bare TiN(100), reaction MoO2Cl2 → MoO2Cl* + Cl* at a full inhibitor layer of CF3C2H4SH (bound by CF3C2H4SH → C3H4SF3* + ½ H2; 5.6 per nm²), 1.78 nm² cell, gas at 10 Pa by transition-state theory on r2SCAN+rVV10 (remark: not checked against measurements; from a constrained structure, not a true saddle; its electronic state is in doubt; the final products' energy is unknown; the top may be a constrained point on the way into the layer; with estimated vibrations) => log10 of the net rate per site in s⁻¹, ignoring competing reactions (250 °C) -33.3, log10 of the net rate per site in s⁻¹, ignoring competing reactions (400 °C) -26.3, log10 of the net rate per site in s⁻¹, ignoring competing reactions (550 °C) -21.8
(-111) facet of monoclinic HfO₂ bearing 2.3 terminal and 2.3 bridging hydroxyl (OH) groups per square nanometer, reaction C3H9OSi* + H* → C3H10OSi at a full inhibitor layer of (dimethylamino)trimethylsilane (bound by SiMe3(NMe2) + H* → SiC3H9* + C2H7N; 3.1 per nm²), 1.31 nm² cell by transition-state theory on rev-vdW-DF2//r2SCAN+rVV10 (remark: r2SCAN+rVV10 missed its lab check on layers' densities and losses; a lower path may exist; the loss may only thin the layer) => log10 of the net rate per site in s⁻¹, ignoring competing reactions (150 °C) 0.5, log10 of the net rate per site in s⁻¹, ignoring competing reactions (250 °C) 4.1, log10 of the net rate per site in s⁻¹, ignoring competing reactions (350 °C) 6.4, log10 of the net rate per site in s⁻¹, ignoring competing reactions (450 °C) 7.8
bare Cu(111), reaction HfCl4 → HfCl3* + Cl* at a full inhibitor layer of butylsilane (bound by SiH3(nBu) → SiC4H11* + ½ H2; 6.1 per nm²), 1.48 nm² cell, gas at 10 Pa by transition-state theory on rev-vdW-DF2//r2SCAN+rVV10 (remark: not checked against measurements; a surface atom is drawn up, over an unknown barrier; from a constrained structure, not a true saddle; the final products' energy is unknown; with estimated vibrations) => log10 of the net rate per site in s⁻¹, ignoring competing reactions (150 °C) -55.3, log10 of the net rate per site in s⁻¹, ignoring competing reactions (250 °C) -44.7, log10 of the net rate per site in s⁻¹, ignoring competing reactions (350 °C) -37.5
bare Ru(0001), reaction Rh(acac)3 → Rh(acac)2* + acac* (Rh(acac)3 = tris(acetylacetonato)rhodium) at a full inhibitor layer of aniline (bound by aniline → C6H6N* + ½ H2; 1.9 per nm²), 1.57 nm² cell, gas at 10 Pa by transition-state theory on rev-vdW-DF2//r2SCAN+rVV10 (remark: not checked against measurements; with estimated vibrations) => log10 of the net rate per site in s⁻¹, ignoring competing reactions (150 °C) -22.2, log10 of the net rate per site in s⁻¹, ignoring competing reactions (250 °C) -19.1, log10 of the net rate per site in s⁻¹, ignoring competing reactions (350 °C) -17.7
W(110) (clean surface), reaction [C4H9S]* + Mo(MeCp)(CO)2(NO) → MeCp* + [C4H9S]Mo(CO)2(NO) (Mo(MeCp)(CO)2(NO) = dicarbonyl(methylcyclopentadienyl)(nitrosyl)molybdenum) at a full inhibitor layer of butanethiol (bound by BuSH → C4H9S* + ½ H2; 6.1 per nm²), less one molecule per cell,, 1.48 nm² cell, gas at 10 Pa by transition-state theory on r2SCAN+rVV10 (remark: not checked against measurements; from a constrained structure, not a true saddle; the final products' energy is unknown; the reference layer relaxed to a lower form; with estimated vibrations) => log10 of the net rate per site in s⁻¹, ignoring competing reactions (150 °C) -32.4, log10 of the net rate per site in s⁻¹, ignoring competing reactions (250 °C) -27.2, log10 of the net rate per site in s⁻¹, ignoring competing reactions (350 °C) -23.7
NH₂-terminated α-cristobalite SiO₂(101) (4.9 NH₂/nm²), reaction N-H* + Hf(MeCp)2Me(OMe) → N-Hf(MeCp)2(OMe)* + CH4 (Hf(MeCp)2Me(OMe) = methoxo(methyl)bis(methylcyclopentadienyl)hafnium), 1.63 nm² cell, gas at 10 Pa by transition-state theory on rev-vdW-DF2//r2SCAN+rVV10 (remark: this method missed its lab check on sticking probabilities; the slab has a lower form; the surface is metastable, as it has a lower form; with estimated vibrations) => log10 of the net rate per site in s⁻¹, ignoring competing reactions (150 °C) -10.9, log10 of the net rate per site in s⁻¹, ignoring competing reactions (250 °C) -9.7, log10 of the net rate per site in s⁻¹, ignoring competing reactions (350 °C) -8.8, log10 of the net rate per site in s⁻¹, ignoring competing reactions (450 °C) -8.2